Calculated properties

Task: estimate the r2SCAN result for Mn2YGe2 (I4/mmm, tetragonal).
Answer: net magnetization 0.0 μB/atom

Q: What does PBEsol give for MoTi5N6 (C2/m, monoclinic)?
A: The net magnetization is 0.0 μB/atom.

Q: What does r2SCAN give for Ga5Co6Fe (P-3m1, trigonal) (remark: the magnetic order is undecided)?
A: The net magnetization is 0.0 μB/atom.

Task: estimate the r2SCAN result for TiAg2Se3 (C2/m, monoclinic).
Answer: net magnetization 0.0 μB/atom

Task: estimate the r2SCAN result for AlGaMn (Amm2, orthorhombic).
Answer: net magnetization 0.0 μB/atom

Q: What does r2SCAN give for Ni5Co3 (Cmmm, orthorhombic)?
A: The net magnetization is 1.2 μB/atom.

Q: What does r2SCAN give for Nb2SnZnO8 (C2/c, monoclinic)?
A: The net magnetization is 0.0 μB/atom.

Task: estimate the r2SCAN result for tetragonal PbTiO3 (P4mm).
Answer: net magnetization 0.0 μB/atom

Q: What does r2SCAN give for InBiS2 (P-1, triclinic)?
A: The net magnetization is 0.0 μB/atom.

Task: estimate the r2SCAN result for GaRhY2 (P21/m, monoclinic).
Answer: net magnetization 0.0 μB/atom

Task: estimate the HSE06 result for FeGeSbO6 (P-31c).
Answer: net magnetization 0.0 μB/atom

Task: estimate the r2SCAN result for Ru16Bi7SbO48 (P-31m, trigonal).
Answer: net magnetization 0.0 μB/atom

Task: estimate the r2SCAN+rVV10 result for β-BeO.
Answer: net magnetization 0.0 μB/atom

Q: What does r2SCAN give for La2Ni3Ge (P-6m2) (remark: the magnetic order is undecided)?
A: The net magnetization is 0.1 μB/atom.

Q: What does r2SCAN+rVV10 give for BiIn2Se (P4/mmm, tetragonal)?
A: The net magnetization is 0.0 μB/atom.

Q: What does r2SCAN+rVV10 give for ZrLiSb (P4/nmm, tetragonal)?
A: The net magnetization is 0.0 μB/atom.

Q: What does r2SCAN give for Sr7PbTa32O88 (P312)?
A: The net magnetization is 0.0 μB/atom.

Task: estimate the r2SCAN+rVV10 result for ZnY4I5 (C2/m, monoclinic).
Answer: net magnetization 0.0 μB/atom

Q: What does r2SCAN give for Tl2Sm5 (C2/c, monoclinic) (remark: 4f moments left out)?
A: The net magnetization is 0.0 μB/atom.

Task: estimate the r2SCAN result for ZrBi3Ge6O18 (P3, trigonal).
Answer: net magnetization 0.0 μB/atom

Q: What does r2SCAN give for Sc6SbS5 (C2/m, monoclinic)?
A: The net magnetization is 0.0 μB/atom.

Task: estimate the r2SCAN+rVV10 result for Bi6Al2Ca5 (Pbam, orthorhombic).
Answer: net magnetization 0.0 μB/atom

Task: estimate the LDA result for Al8PdSc2 (P4/mmm, tetragonal).
Answer: net magnetization 0.0 μB/atom

Task: estimate the r2SCAN result for Al15Ga32LuO72 (P3, trigonal).
Answer: net magnetization 0.0 μB/atom